DFT results

r2SCAN+rVV10 predicts that initially bare amorphous InGaZnO4, after adsorbing 7.7 HBr per nm² (1.16 nm² cell) (remark: a rebuilt layer, which a real surface needn't reach; from a provisional projection; one patch of a glass that a learned potential made) has a mean ICOHP of the intact back bonds to Ga, In, Zn before the modification (surface O bonded to 1 H of the added atoms) of -4.97 eV and a mean ICOHP of the intact back bonds to Ga, In, Zn after the modification (surface O bonded to 1 H of the added atoms) of -3.92 eV.